Computed values

According to DFT-PBE, FeK3O3 (C2/m, monoclinic) has a net spin moment of 0.00 μB per atom.

According to r2SCAN+U, MoAuF8 (I-4m2, tetragonal) has a ρ_calc of 5.02 g/cc and an energy relative to the most stable decomposition products of 87 meV per atom.

According to DFT-HSE06, AgPaB2O6 (R-3, rhombohedral) has a calculated lowest direct bandgap of 4.22 eV.

At the DFT-PBE level, Ir3La7 (P6_3mc, hexagonal) shows an average volume per atom of 29.8 Å³/atom.

According to DFT-r2SCAN, DySeF (P4/nmm, tetragonal) has an average volume per atom of 17.6 Å³/atom.

According to r2SCAN+U, VFeBa2O5 (Cmmm, orthorhombic) has a formation energy from the elements of -2.59 eV per atom.

At the DFT-HSE06 level, ZnBa2P2 (Ibam, orthorhombic) shows a formation energy from the elements of -1.04 eV per atom.

At the an independent-particle absorption spectrum (r2SCAN+rVV10, shifted to HSE06's gap) level, zinc-blende CdTe (gap: HSE06, wavelength: 589, thickness: 500) shows a calculated absorption onset offset E_onset − E_g of 0.03 eV, a variation of the optical absorption onset with polarisation of 0.00 eV, an abs. coeff. (589 nm) of 4.91 per μm, a theoretical maximum solar cell efficiency for a film 500 nm thick of 29.1 %, a real part of the complex refractive index at 589 nm of 2.99 and an optical birefringence at 589 nm of 0.000. In experiments on it, the refractive index is 2.67 (infrared).

According to r2SCAN+D4, N3S3Cl3 (P2_1/m, monoclinic) has a ρ_calc of 2.19 g/cc and an energy relative to the most stable decomposition products of 389 meV per atom. In the lab, N3S3Cl3 (phase not stated) shows a density of 2.09 g/cm³.

According to r2SCAN+rVV10, Nb3SeBr7 (P3m1, trigonal) has a formation energy from the elements of -1.16 eV per atom.

According to r2SCAN+rVV10, under hydrostatic pressure, SnMgF6 (R-3, rhombohedral) has a bulk modulus B under hydrostatic conditions of 26 GPa.

According to r2SCAN+D4, HgCH4 (P2_1/m, monoclinic) has an average volume per atom of 12.9 Å³/atom.

According to DFT-PBE, Re2CaB6 (Immm, orthorhombic) has a net spin moment of 0.00 μB per atom.

At the DFT-r2SCAN level, Pd3LaO4 (Pm-3n, cubic) shows a formation energy from the elements of -1.54 eV per atom.

At the DFT-HSE06 level, BaCsF3 (R3c, rhombohedral) shows a calculated lowest direct bandgap of 7.71 eV.

According to DFT-r2SCAN, MnFeNi2 (Fm-3m) has a net spin moment of 2.16 μB per atom.

At the DFT-r2SCAN level, TaAlO4 (Cmmm, orthorhombic) shows a ρ_calc of 7.29 g/cc and a cohesion energy of 6.97 eV per atom. In experiments on TaAlO4 (alumotantite, Pbcn), the density is 7.47 g/cm³.

According to r2SCAN linear response, L21 Co2MnTi (transition: Curie) has a Weiss temperature from linear-response exchange parameters of 1031 K and a magnon band width W_mag (linear-response method) of 1084 meV.

At the an optimally tuned hybrid (PBE-based) level, Ag2SrSiS4 (I222, orthorhombic) shows a short-range HFX fraction α_SR (tuned) of 30.0 % and a second central moment of the Wannier function used in the tuning procedure of 2.10 Å².

According to r2SCAN+rVV10, GeO2 (P4_12_12, tetragonal) has a net spin moment of 0.00 μB per atom.

At the DFT-r2SCAN level, FeTiSiO5 (Cc) shows an average volume per atom of 11.4 Å³/atom.

According to r2SCAN0, Y2CaNaF9 (P-3, trigonal) has a calculated bandgap of 11.57 eV.

At the DFT-r2SCAN level, SnTi5 (P-62m, hexagonal) shows a ρ_calc of 5.55 g/cc, a cohesion energy of 4.60 eV per atom and a Fermi-level density of states of 1.00 per eV per atom.

At the DFT-r2SCAN level, YTi2Si2C (P4/mmm) shows a formation energy from the elements of -0.79 eV per atom.

At the r2SCAN+U level, HeCoF3 (I4/mcm, tetragonal) shows a net spin moment of 0.00 μB per atom.

According to DFT-r2SCAN, Co4Pr2Ra6O15 (Cc, monoclinic) has an average volume per atom of 16.7 Å³/atom.

According to DFT-r2SCAN, Mg3H21B5 (Cc, monoclinic) has a ρ_calc of 0.86 g/cc, an energy relative to the most stable decomposition products of 16 meV per atom and a cohesion energy of 3.17 eV per atom.

At the DFT-HSE06 level, Ruddlesden-Popper Al2La2SrO7 (I4/mmm, tetragonal) shows a calculated bandgap of 4.38 eV.

At the DFT-r2SCAN level, VRbF3 (Pm-3m, cubic) shows a ρ_calc of 4.40 g/cc and a cohesion energy of 4.71 eV per atom.

According to DFT-r2SCAN, Na2BaVTe4 (P-421c) has a largest atomic magnetic moment of 1.30 Bohr magnetons, a saturation magnetization of 0.04 T, an absolute value of the spin polarization at E_F of 100 % and an energy advantage of parallel spin alignment over the best alternative arrangement of 5 meV per magnetic atom.

At the DFT-r2SCAN level, TlFeCr2O8 (C2/m) shows a formation energy from the elements of -1.70 eV per atom.

At the DFT-r2SCAN level, FeMg4H6 (Cmmm, orthorhombic) shows a ρ_calc of 2.51 g/cc, an energy relative to the most stable decomposition products of 67 meV per atom and a cohesion energy of 2.51 eV per atom.